ThPd in Pnma
functional: r²SCAN
longest distance from Th to its first shell of neighbours: 3.161 Å